Q: What does DFT (r2SCAN) give for the 119Sn Mössbauer spectrum of Sn2In3Mg2 (#2)?
A: The Sn isomer shift δ (vs. CaSnO3 or SnO2) is 2.67 mm/s, the quadrupole splitting ΔEQ of Sn is -0.53 mm/s, the electric field gradient Vzz at Sn is 5.81 ×10²¹ V/m² and the η of the EFG at Sn is 0.84.

Task: estimate the r2SCAN+rVV10 result for the 119Sn Mössbauer spectrum of Bi2Sn2Ba (#166).
Answer: Sn isomer shift δ (vs. CaSnO3 or SnO2) 2.84 mm/s, quadrupole splitting ΔEQ of Sn 0.26 mm/s, electric field gradient Vzz at Sn -3.08 ×10²¹ V/m² and η of the EFG at Sn 0.00

Q: What does DFT (r2SCAN) give for the 119Sn Mössbauer spectrum of SnCuLaS3 (#11)?
A: The Sn isomer shift δ (vs. CaSnO3 or SnO2) is 4.02 mm/s, the quadrupole splitting ΔEQ of Sn is 0.24 mm/s, the electric field gradient Vzz at Sn is -2.84 ×10²¹ V/m² and the η of the EFG at Sn is 0.25.

Q: What does DFT (r2SCAN) give for the 119Sn Mössbauer spectrum of Sn2SrF11 (#65)?
A: The Sn isomer shift δ (vs. CaSnO3 or SnO2) is -0.27 mm/s, the quadrupole splitting ΔEQ of Sn is -1.61 mm/s, the electric field gradient Vzz at Sn is 19.4 ×10²¹ V/m² and the η of the EFG at Sn is 0.09.

Task: estimate the DFT (r2SCAN) result for the 119Sn Mössbauer spectrum of SnInAu3 (#11).
Answer: Sn isomer shift δ (vs. CaSnO3 or SnO2) 2.59 mm/s, quadrupole splitting ΔEQ of Sn 1.16 mm/s, electric field gradient Vzz at Sn 12.2 ×10²¹ V/m² and η of the EFG at Sn 0.98

Task: estimate the r2SCAN+rVV10 result for the 119Sn Mössbauer spectrum of Sn2Sr6NF (#225).
Answer: Sn isomer shift δ (vs. CaSnO3 or SnO2) 1.72 mm/s and quadrupole splitting ΔEQ of Sn 0.00 mm/s

Q: What does DFT (r2SCAN) give for the 119Sn Mössbauer spectrum of SnNbFe2 (#225)?
A: The Sn isomer shift δ (vs. CaSnO3 or SnO2) is 1.18 mm/s, the quadrupole splitting ΔEQ of Sn is 0.07 mm/s, the electric field gradient Vzz at Sn is -0.89 ×10²¹ V/m² and the η of the EFG at Sn is 0.00.

Q: What does r2SCAN+rVV10 give for the 119Sn Mössbauer spectrum of C14H10O4Sn (P-1)?
A: The Sn isomer shift δ (vs. CaSnO3 or SnO2) is 2.98 mm/s, the quadrupole splitting ΔEQ of Sn is 2.37 mm/s, the electric field gradient Vzz at Sn is -27.3 ×10²¹ V/m² and the η of the EFG at Sn is 0.55.

Task: estimate the r2SCAN+rVV10 result for the 119Sn Mössbauer spectrum of SnBaNa2S4 (#121).
Answer: Sn isomer shift δ (vs. CaSnO3 or SnO2) 1.25 mm/s, quadrupole splitting ΔEQ of Sn -0.14 mm/s, electric field gradient Vzz at Sn 1.65 ×10²¹ V/m² and η of the EFG at Sn 0.00

Q: What does DFT (r2SCAN) give for the 119Sn Mössbauer spectrum of SnBa5Ge2 (#140)?
A: The Sn isomer shift δ (vs. CaSnO3 or SnO2) is 1.91 mm/s, the quadrupole splitting ΔEQ of Sn is -0.13 mm/s, the electric field gradient Vzz at Sn is 1.56 ×10²¹ V/m² and the η of the EFG at Sn is 0.00.

Q: What does DFT (r2SCAN) give for the 119Sn Mössbauer spectrum of SnGa3Au4Sr2 (#115)?
A: The Sn isomer shift δ (vs. CaSnO3 or SnO2) is 1.96 mm/s, the quadrupole splitting ΔEQ of Sn is 0.89 mm/s, the electric field gradient Vzz at Sn is -10.7 ×10²¹ V/m² and the η of the EFG at Sn is 0.00.

Task: estimate the DFT (r2SCAN) result for the 119Sn Mössbauer spectrum of K4SnO4 (potassium orthostannate) (#2).
Answer: Sn isomer shift δ (vs. CaSnO3 or SnO2) 0.64 mm/s, quadrupole splitting ΔEQ of Sn 0.32 mm/s, electric field gradient Vzz at Sn -3.63 ×10²¹ V/m² and η of the EFG at Sn 0.54

Q: What does r2SCAN+rVV10 give for the 119Sn Mössbauer spectrum of SnCdCa2Cl8 (#10)?
A: The Sn isomer shift δ (vs. CaSnO3 or SnO2) is 4.41 mm/s, the quadrupole splitting ΔEQ of Sn is -0.24 mm/s, the electric field gradient Vzz at Sn is 2.77 ×10²¹ V/m² and the η of the EFG at Sn is 0.60.

Q: What does DFT (r2SCAN) give for the 119Sn Mössbauer spectrum of SnNi5Sb (#123)?
A: The Sn isomer shift δ (vs. CaSnO3 or SnO2) is 1.29 mm/s, the quadrupole splitting ΔEQ of Sn is 0.31 mm/s, the electric field gradient Vzz at Sn is -3.70 ×10²¹ V/m² and the η of the EFG at Sn is 0.00.

Q: What does DFT (r2SCAN) give for the 119Sn Mössbauer spectrum of Sr2Ir2Sn (C2/c)?
A: The Sn isomer shift δ (vs. CaSnO3 or SnO2) is 1.72 mm/s, the quadrupole splitting ΔEQ of Sn is 1.26 mm/s, the electric field gradient Vzz at Sn is -15.1 ×10²¹ V/m² and the η of the EFG at Sn is 0.21.

Task: estimate the DFT (r2SCAN) result for the 119Sn Mössbauer spectrum of SnBiLaO6 (#163).
Answer: Sn isomer shift δ (vs. CaSnO3 or SnO2) 0.16 mm/s, quadrupole splitting ΔEQ of Sn -0.30 mm/s, electric field gradient Vzz at Sn 3.65 ×10²¹ V/m² and η of the EFG at Sn 0.00